With PET-OMat-S (machine-learned potential), we obtain for TiTaMoCo (Imm2) a bulk modulus K of 180 GPa. With PET-MAD-S 1.6+D3(BJ) (machine-learned potential), we obtain for ScB4P5 (I-4) a bulk modulus K of 122 GPa. With r²SCAN, we obtain for CuPt8 (No. 139) a bulk modulus K of 261 GPa. With SevenNet-l3i5 (machine-learned potential), we obtain for Zr4C2SO (No. 166) a bulk modulus K of 196 GPa. With HISS, we obtain for Ni2Y2O7 (No. 227) a bulk modulus K of 233 GPa. Calculations on SrGeSb2O8 (No. 12) with MACE-MPA-0 (machine-learned potential) yield a bulk modulus K of 50 GPa. With PET-OMat-S (machine-learned potential), we obtain for Co2Pt3Mo (No. 187) a bulk modulus K of 216 GPa. Calculations on TlCrF6 (No. 148) (in the MoTlF6 lattice) with PET-OMat-S (machine-learned potential) yield a bulk modulus K of 5 GPa. With r²SCAN, we obtain for Mg3CdO4 (Cmmm) a bulk modulus K of 159 GPa. Calculations on CdPb2S3 (No. 139) with LDA yield a bulk modulus K of 64 GPa. Experiment gives Ag (Fm-3m) a bulk modulus of 103.6 GPa (single crystal, from (C11+2C12)/3, ultrasonic). With HSE06, we obtain for Ag (Fm-3m) a bulk modulus K of 88 GPa. Calculations on C5H8BrIN2OSe (P-1) with r2SCAN+D3(BJ) yield a bulk modulus K of 12 GPa. With MACE-MPA-0 (machine-learned potential), we obtain for Ir2PtMn (Pmmm) a bulk modulus K of 246 GPa. Calculations on Nb2NiLaO7Cl (No. 123) with PET-OMat-S (machine-learned potential) yield a bulk modulus K of 137 GPa. With MACE-MPA-0 (machine-learned potential), we obtain for Sn2GaAlCa2H2 (No. 156) a bulk modulus K of 43 GPa. In experiments on GaAgS2 (I-42d), the bulk modulus is 66.8 GPa. Calculations on chalcopyrite GaAgS2 with r²SCAN yield a bulk modulus K of 70 GPa. Calculations on Y2V2CSi2 (C2/m) with PET-OMat-S (machine-learned potential) yield a bulk modulus K of 121 GPa. With EAM (force field), we obtain for Ag8Co (No. 139) a bulk modulus K of 112 GPa. With MACE-MPA-0 (machine-learned potential), we obtain for AlCo2Si2 (No. 164) a bulk modulus K of 185 GPa. With MACE-MPA-0 (machine-learned potential), we obtain for Fe8PtPdCo2 (No. 12) a bulk modulus K of 196 GPa. Calculations on AuPd3Nb6 (No. 38) with PET-OMat-S (machine-learned potential) yield a bulk modulus K of 171 GPa. Calculations on SnSi5N8 (Pm) with PET-OMat-S (machine-learned potential) yield a bulk modulus K of 176 GPa. Calculations on SiP4Se7 (No. 164) with BEEF-vdW yield a bulk modulus K of 19 GPa. With SevenNet-l3i5 (machine-learned potential), we obtain for Sc5RhAu4 (P4/mmm) a bulk modulus K of 112 GPa. Calculations on Cu5Ru3Ti8 (No. 99) with MACE-MPA-0 (machine-learned potential) yield a bulk modulus K of 142 GPa. With PET-OMat-S (machine-learned potential), we obtain for SnIn2Cu6Sb (No. 187) a bulk modulus K of 80 GPa. With PET-MAD-S 1.6 (machine-learned potential), we obtain for Ga3InAs3Sb (No. 156) a bulk modulus K of 57 GPa. Calculations on IrAsS (Pmn21) with PBEsol yield a bulk modulus K of 180 GPa. Calculations on Pd5Ir3 (No. 65) with PET-MAD-S 1.6 (machine-learned potential) yield a bulk modulus K of 229 GPa. Calculations on Co3Ti5 (No. 123) with PET-OMat-S (machine-learned potential) yield a bulk modulus K of 144 GPa. Calculations on Rb2SBr4 (No. 139) with r²SCAN yield a bulk modulus K of 11 GPa. Calculations on Zn3Hg3CdTe7 (No. 160) with SevenNet-l3i5 (machine-learned potential) yield a bulk modulus K of 37 GPa.